First-principles data

Task: estimate the HSE06 ΔSCF on r²SCAN+rVV10 geometries result for a C atom (bonded to H and 2 C) of intact adsorbed Pt(MeCp)Me3 on bare (0001) β-Si3N4 (areal coverage of 0.67 per square nanometer) (remark: not checked against measurements; the surface is metastable, as it has a lower form; partly dissociated, with a bond stretched by over 18%; at best metastable, as a reacted form is lower).
Answer: core-level C 1s binding-energy shift (relative to C bonded to H, 2 C and Pt in gaseous Pt(MeCp)Me3, 1.43, 1.43 and 2.33 Å from its heavy neighbours) 0.02 eV

Q: What does r²SCAN ΔSCF on r²SCAN+rVV10 geometries give for a C atom (in C2H8NSi; bonded to 3 H and N; one of 2 alike) of reacted SiH3(NMe2) (split into C2H8FNSi (with F from the slab, with no bond to the surface) and H (on Si)) on fluorine-passivated Si(100)-2×1 surface with a single F on every dimer atom (areal coverage of 0.85 per square nanometer) (remark: not checked against measurements; other products may be lower)?
A: The core-level C 1s binding-energy shift (relative to C bonded to 3 H and N in gaseous SiH3(NMe2)) is -0.14 eV, the initial-state part of the C 1s shift (relative to C bonded to 3 H and N in gaseous SiH3(NMe2)) is 0.97 eV and the final-state (screening) part of the C 1s shift (relative to C bonded to 3 H and N in gaseous SiH3(NMe2)) is -1.11 eV.

Task: estimate the r²SCAN ΔSCF on r²SCAN+rVV10 geometries result for a C atom (in C8H13Pt; bonded to H and 2 C, and to Si of the surface) of reacted Pt(MeCp)Me3 (split into C8H13Pt (on Ge and Si) and CH3 (on Si)) on bare Si0.5Ge0.5(100), with buckled dimers (p(2×2)) (coverage 0.82 per nm²) (remark: not checked against measurements; one random arrangement of the alloy; other products may be lower).
Answer: core-level C 1s binding-energy shift (relative to C bonded to H, 2 C and Pt in gaseous Pt(MeCp)Me3, a mean over 2 such atoms) -0.79 eV, initial-state part of the C 1s shift (relative to C bonded to H, 2 C and Pt in gaseous Pt(MeCp)Me3, a mean over 2 such atoms) 0.82 eV and final-state (screening) part of the C 1s shift (relative to C bonded to H, 2 C and Pt in gaseous Pt(MeCp)Me3, a mean over 2 such atoms) -1.61 eV

Task: estimate the HSE06 ΔSCF on r²SCAN geometries result for a gold substitutional on silicon in 4H-SiC (4H polytype, charge -3, on the Si site with 4 C at 1.89 to 1.90 Å, atom: C with 3 Si at 1.80 Å and 1 Au at 2.18 Å, 2.2 Å from the defect) (remark: such values missed their lab check).
Answer: ΔE_B(C 1s) relative to the same site in the perfect lattice -2.25 eV and C 1s BE shift referenced to the mean over C sites in the pristine host -2.28 eV

Q: What does HSE06 ΔSCF on r²SCAN+rVV10 geometries give for a C atom (in C4H10AlO; bonded to 3 H and Al) of reacted AlMe2(OiPr) (split into C4H10AlO (on O) and CH3 (on Si)) on SiO2 (amorphous, 4.1 surface OH per nm²) (areal coverage of 0.69 per square nanometer) (remark: not checked against measurements; one small patch, and a learned potential made the glass; the surface is metastable, as it has a lower form; other products may be lower)?
A: The C 1s core-level shift with respect to C bound to 3 H and Al in gaseous dimethylaluminum isopropoxide is 0.07 eV.

Task: estimate the PBEsol ΔSCF on r²SCAN+rVV10 geometries result for a C atom (bonded to 3 H and C) of intact adsorbed EtOH on bare (111)-oriented palladium surface (areal coverage of 0.95 per square nanometer) (remark: not checked against measurements).
Answer: core-level C 1s binding-energy shift (relative to C bonded to 3 H and C in gaseous EtOH, after adding the adsorbate-free surface's work function) -1.26 eV

Q: What does PBEsol ΔSCF on r²SCAN+rVV10 geometries give for a C atom (bonded to H and 2 C; one of 2 alike) of intact adsorbed aniline on bare Ru(0001) (coverage 0.99 per nm²) (remark: not checked against measurements)?
A: The core-level C 1s binding-energy shift (relative to C bonded to H and 2 C in gaseous aniline, C-C 1.39 Å, the higher in binding energy of 2 such, after adding the adsorbate-free surface's work function) is -0.22 eV.

Q: What does PBEsol ΔSCF on r²SCAN+rVV10 geometries give for a C atom (in C2H6In; bonded to 3 H and In; one of 2 alike) of the adsorbed product of the step InMe3 → InMe2* + Me* on bare (0001)-oriented cobalt surface (areal coverage of 1.19 per square nanometer) (remark: not checked against measurements; the product may have lower forms)?
A: The E_B(C 1s) + Φ(adsorbate-free surface) − E_B(C 1s, C bonded to 3 H and In in gas-phase InMe3) is -1.33 eV.

Q: What does r²SCAN ΔSCF on r²SCAN+rVV10 geometries give for a C atom (bonded to 3 H and C; one of 2 alike) of intact adsorbed acetylacetone (enol) on bare (111)-oriented aluminum surface (areal coverage of 0.91 per square nanometer) (remark: not checked against measurements; the hole is probably overscreened in this small cell)?
A: The core-level C 1s binding-energy shift (relative to C bonded to 3 H and C in gaseous Hacac, a mean over 2 such atoms, after adding the adsorbate-free surface's work function) is -1.71 eV and the final-state (screening) part of the C 1s shift (relative to C bonded to 3 H and C in gaseous Hacac, a mean over 2 such atoms, after adding the adsorbate-free surface's work function) is -1.80 eV.

Q: What does PBEsol ΔSCF on r²SCAN+rVV10 geometries give for a C atom (bonded to H, O and 2 C) of intact adsorbed iPrOH on clean anatase TiO2(101) (areal coverage of 0.86 per square nanometer) (remark: not checked against measurements)?
A: The C 1s CLS vs. gaseous iPrOH (C bonded to H, O and 2 C) is -0.24 eV.

Task: estimate the r²SCAN ΔSCF on HSE06 geometries result for a C atom (bonded to 1 C at 1.67 Å and 3 Si at 1.93 to 1.94 Å; bonded to the added C; 5.1 Å into the 4H-SiC from the interface) at C on Si's site (charge 0; 3.7 Å into the 4H-SiC from the interface) in a stack of nitrided SiO2 on 4H-SiC(11-20) (remark: atoms' shifts narrowly missed their lab check; one small model of the interface).
Answer: change in the same atom's C 1s binding energy on introducing the defect 0.64 eV

Task: estimate the RPBE ΔSCF on r²SCAN+rVV10 geometries result for a C atom (in C12H10Co2O6; bonded to H, C and 2 Co) of reacted dicobalt hexacarbonyl tert-butylacetylene (rearranged) on Mo(110), with half a layer of O in threefold hollows (2×1) (coverage 0.55 per nm²) (remark: not checked against measurements; other products may be lower).
Answer: core-level C 1s binding-energy shift (relative to C bonded to H, C and 2 Co in gaseous CCTBA, after adding the adsorbate-free surface's work function) -1.10 eV

Task: estimate the PBEsol ΔSCF on r²SCAN+rVV10 geometries result for a C atom (bonded to 3 H and C; C-C 1.49 Å) of intact adsorbed acetylacetone (enol) on bare (111)-oriented platinum surface (areal coverage of 0.94 per square nanometer) (remark: not checked against measurements).
Answer: core-level C 1s binding-energy shift (relative to C bonded to 3 H and C in gaseous Hacac, 1.49 Å from its heavy neighbour, after adding the adsorbate-free surface's work function) -0.93 eV

Task: estimate the r²SCAN ΔSCF on r²SCAN+rVV10 geometries result for a C atom (bonded to F, and to 2 Si and 2 Ti of the surface) of intact adsorbed CF on pristine (001) facet of C54-type TiSi2 (areal coverage of 0.64 per square nanometer) (remark: not checked against measurements; the thin slab distorts; the surface is metastable, as it has a lower form; at best metastable, as a reacted form is lower).
Answer: work-function-corrected C 1s binding energy shift vs. C with 4 bonded H neighbours in CH4 vapour (Φ of the adsorbate-free surface added) -2.35 eV, initial-state C 1s binding energy shift (vs. C bound to 4 H in gaseous CH4, work function of the adsorbate-free surface added) 2.34 eV and final-state (FS) term of the C 1s CLS (ref. C bound to 4 H in CH4 gas, adsorbate-free surface WF added) -4.69 eV

Q: What does r²SCAN ΔSCF on r²SCAN+rVV10 geometries give for a C atom (bonded to 3 H and Si; one of 3 alike) of intact adsorbed SiMe3(OMe) on hydroxylated monoclinic HfO2(-111) surface (2.3 terminal OH/nm², 2.3 bridging OH/nm²) (areal coverage of 0.76 per square nanometer) (remark: not checked against measurements; at best metastable, as a reacted form is lower)?
A: The ΔE_B(C 1s) relative to C bonded to 3 H and Si in the free SiMe3(OMe) molecule is 0.05 eV.

Task: estimate the PBEsol ΔSCF on r²SCAN+rVV10 geometries result for a C atom (bonded to H, O and 2 C) of intact adsorbed iPrOH on bare (110) face of InP (areal coverage of 0.68 per square nanometer) (remark: not checked against measurements).
Answer: C 1s CLS vs. gaseous iPrOH (C bonded to H, O and 2 C) -0.51 eV

Task: estimate the PBEsol ΔSCF on r²SCAN+rVV10 geometries result for a C atom (bonded to 3 H and Pt, and to Ru of the surface) of intact adsorbed Pt(MeCp)Me3 on bare RuAl(110) (coverage 1.00 per nm²) (remark: not checked against measurements; partly dissociated, with a bond stretched by over 18%; at best metastable, as a reacted form is lower).
Answer: C 1s BE shift (adsorbate-free surface WF added, ref. C bonded to 3 H and Pt in MeCpPtMe3 gas) -0.82 eV

Q: What does r²SCAN ΔSCF on r²SCAN+rVV10 geometries give for a C atom (bonded to H and 2 C, and to 2 W of the surface; one of 3 alike) of intact adsorbed HfCp(NMe2)3 on bare (110)-oriented tungsten surface (areal coverage of 0.88 per square nanometer) (remark: not checked against measurements; partly dissociated, with a bond stretched by over 18%)?
A: The core-level C 1s binding-energy shift (relative to C bonded to H, 2 C and Hf in gaseous HfCp(NMe2)3, after adding the adsorbate-free surface's work function) is -0.86 eV, the initial-state part of the C 1s shift (relative to C bonded to H, 2 C and Hf in gaseous HfCp(NMe2)3, after adding the adsorbate-free surface's work function) is 1.76 eV and the final-state (screening) part of the C 1s shift (relative to C bonded to H, 2 C and Hf in gaseous HfCp(NMe2)3, after adding the adsorbate-free surface's work function) is -2.62 eV.

Q: What does HSE06 ΔSCF on r²SCAN+rVV10 geometries give for a C atom (in a molecule with no bond to the surface; bonded to 3 H and C; one of 6 alike) of intact adsorbed W(NtBu)2(NMe2)2 on hydroxylated alpha-phase Al2O3 (0001) with 15.3 × 10¹⁴ bridging OH groups per cm² (areal coverage of 0.73 per square nanometer) (remark: not checked against measurements)?
A: The core-level C 1s binding-energy shift (relative to C bonded to 3 H and C in gaseous W(NtBu)2(NMe2)2) is -0.76 eV.

Q: What does RPBE ΔSCF on r²SCAN+rVV10 geometries give for a C atom (bonded to 3 H and N; one of 4 alike) of intact adsorbed SiMe2(NMe2)2 on bare (100)-oriented copper surface (areal coverage of 0.99 per square nanometer) (remark: not checked against measurements; the hole is probably overscreened in this small cell)?
A: The work-function-corrected C 1s BE shift (adsorbate-free surface Φ added) relative to C bonded to 3 H and N in gas-phase Me2Si(NMe2)2 is -0.60 eV.

Q: What does r²SCAN ΔSCF on r²SCAN+rVV10 geometries give for a C atom (in C2H6GaO; bonded to 2 H, C and Ga) of the adsorbed product of the step O-GaEt2* + H2O → O-GaEt(OH)* + C2H6 (earlier: GaEt3 binds at O-H and loses Et as C2H6) on hydroxylated cubic bixbyite In2O3(111) (3.4 bridging OH/nm²) (areal coverage of 0.56 per square nanometer) (remark: not checked against measurements; the product may have lower forms)?
A: The carbon 1s core-level binding energy shift relative to C with 2 H, C and Ga neighbours in gaseous triethylgallium is -1.07 eV, the initial-state part of the C 1s binding-energy shift relative to C bonded to 2 H, C and Ga in gaseous triethylgallium is -0.21 eV and the final-state (screening) part of the C 1s shift (relative to C bonded to 2 H, C and Ga in gaseous GaEt3) is -0.86 eV.

Task: estimate the PBEsol ΔSCF on r²SCAN+rVV10 geometries result for a C atom (bonded to 3 H and C; one of 6 alike) of intact adsorbed SiH2(NHtBu)2 on Si-terminated bare CoSi2(111) surface (outermost trilayer Si-Co-Si) (areal coverage of 0.91 per square nanometer) (remark: not checked against measurements; at best metastable, as a reacted form is lower).
Answer: core-level C 1s binding-energy shift (relative to C bonded to 3 H and C in gaseous SiH2(NHtBu)2, after adding the adsorbate-free surface's work function) -0.54 eV

Q: What does PBEsol ΔSCF on r²SCAN+rVV10 geometries give for a C atom (in C2H3O2; bonded to 3 H and C) of the adsorbed product of the step OH* + AcOH → OAc* + H2O on (010)-oriented β-Ga2O3 with a hydroxylated surface (terminal OH: 5.8 × 10¹⁴ cm⁻², bridging OH: 5.8 × 10¹⁴ cm⁻²) (areal coverage of 0.73 per square nanometer) (remark: not checked against measurements; the product may have lower forms)?
A: The C 1s core-level shift with respect to C bound to 3 H and another C in gaseous AcOH is -0.93 eV.

Task: estimate the r²SCAN ΔSCF on r²SCAN+rVV10 geometries result for a C atom (in C5H14NOSn; bonded to 3 H and C; one of 2 alike) of the adsorbed product of the step O-Sn(iPr)(NMe2)2* + H2O → O-Sn(iPr)(NMe2)(OH)* + HNMe2 (earlier: Sn(iPr)(NMe2)3 binds at O-H and loses NMe2 as HNMe2) on InGaZnO4 (amorphous, 6.9 surface OH per nm²) (areal coverage of 0.86 per square nanometer) (remark: not checked against measurements; one small patch, and a learned potential made the glass; the surface is metastable, as it has a lower form; the product may have lower forms).
Answer: core-level C 1s binding-energy shift (relative to C bonded to 3 H and C in gaseous Sn(iPr)(NMe2)3) -0.50 eV, initial-state part of the C 1s shift (relative to C bonded to 3 H and C in gaseous Sn(iPr)(NMe2)3) 0.20 eV and final-state (screening) part of the C 1s shift (relative to C bonded to 3 H and C in gaseous Sn(iPr)(NMe2)3) -0.70 eV

Q: What does HSE06 ΔSCF on r²SCAN+rVV10 geometries give for a C atom (in C2H6N; bonded to 3 H and N; one of 2 alike) of the adsorbed product of the step Hf(NMe2)3* → Hf(NMe2)2* + NMe2* (earlier: Hf(NMe2)4 dissociates at its bond to NMe2) on bare Ge(100) in the p(2×2) buckled-dimer reconstruction (areal coverage of 0.78 per square nanometer) (remark: not checked against measurements; the product may have lower forms)?
A: The core-level C 1s binding-energy shift relative to C bonded to 3 H and N in gaseous Hf(NMe2)4, a mean over 8 such atoms is -0.83 eV.

Task: estimate the PBEsol ΔSCF on r²SCAN+rVV10 geometries result for a C atom (bonded to 2 O and C) of intact adsorbed acetic acid on bare Cu2O(111) (coverage 0.81 per nm²) (remark: not checked against measurements; another termination may be more stable; the surface is metastable, as it has a lower form; includes a rearrangement of the slab; less sure, as electrons probably drifted into a level that the hole pulls down).
Answer: C 1s core-level shift with respect to C bound to 2 O and another C in gaseous AcOH -1.83 eV

Task: estimate the r²SCAN ΔSCF on r²SCAN+rVV10 geometries result for a C atom (in C5H7O2; bonded to O and 2 C; one of 2 alike) of reacted acetylacetone (enol) (split into C5H7O2 (on Zr) and H (on O)) on monoclinic ZrO2(001) hydroxylated to 7.5 bridged OH groups/nm² (areal coverage of 0.93 per square nanometer) (remark: not checked against measurements; other products may be lower).
Answer: C 1s core-level shift (CLS) vs. C bonded to O and 2 C in gas-phase Hacac (C–O 1.25 Å, C–C 1.43–1.50 Å) -1.12 eV, initial-state part of the C 1s shift (relative to C bonded to O and 2 C in gaseous Hacac, C-O 1.25 Å, C-C 1.43 to 1.50 Å) 0.13 eV and final-state (screening) part of the C 1s shift (relative to C bonded to O and 2 C in gaseous Hacac, C-O 1.25 Å, C-C 1.43 to 1.50 Å) -1.25 eV

Q: What does RPBE ΔSCF on r²SCAN+rVV10 geometries give for a C atom (bonded to 3 C, and to Ir of the surface) of intact adsorbed (1,3-cyclohexadiene)(methylcyclopentadienyl)iridium on bare Ir(111) (coverage 0.98 per nm²) (remark: not checked against measurements; partly dissociated, with a bond stretched by over 18%)?
A: The core-level C 1s binding-energy shift (relative to C bonded to 3 C and Ir in gaseous Ir(MeCp)(chd), after adding the adsorbate-free surface's work function) is -0.88 eV.

Q: What does PBEsol ΔSCF on r²SCAN+rVV10 geometries give for a C atom (in CO2; bonded to 2 O, and to N of the surface) of reacted CO2 (turned into CHNO2 (with NH from the slab, on Ti)) on (111) surface of TiN with a full NH overlayer where the next nitrogen layer would lie (areal coverage of 1.08 per square nanometer) (remark: not checked against measurements; an idealized termination; other products may be lower)?
A: The work-function-corrected C 1s binding energy shift vs. C with 2 bonded O neighbours in CO2 vapour (Φ of the adsorbate-free surface added) is -7.00 eV.

Task: estimate the HSE06 ΔSCF on r²SCAN geometries result for a pair made of a carbon substitutional on oxygen and a tantalum substitutional on hafnium in HfZrO4 (Pc) (polar orthorhombic phase, Hf and Zr in alternate (001) planes, charge -3, on the O site with 2 Hf at 2.13 to 2.25 Å and 2 Zr at 2.13 to 2.26 Å, atom: C with 1 Ta at 1.98 Å, 2 Zr at 2.14 to 2.17 Å and 1 Hf at 2.20 Å, part of the defect) (remark: such values missed their lab check).
Answer: C 1s XPS chemical shift vs. C on the O site (q = -2) 0.34 eV

Q: What does HSE06 ΔSCF on r²SCAN+rVV10 geometries give for a C atom (in C2H6Al; bonded to 3 H and Al) of reacted AlMe2Cl (split into C2H6Al (on F, O and Zn) and Cl (on Zn)) on fluorinated wurtzite ZnO(10-10), with 11.9 F per nm² (coverage 0.75 per nm²) (remark: not checked against measurements; the surface is metastable, as it has a lower form; other products may be lower)?
A: The C 1s XPS chemical shift vs. gas-phase Al(CH3)2Cl (its C bonded to 3 H and Al) is -0.89 eV.

Q: What does HSE06 ΔSCF on r²SCAN+rVV10 geometries give for a C atom (bonded to 3 H, and to Ga of the surface) of intact adsorbed AlMe3 on bare (10-10) face of GaN (areal coverage of 1.01 per square nanometer) (remark: not checked against measurements; partly dissociated, with a bond stretched by over 18%; at best metastable, as a reacted form is lower)?
A: The C 1s core-level shift with respect to C bound to 3 H and Al in gaseous TMA is -0.24 eV.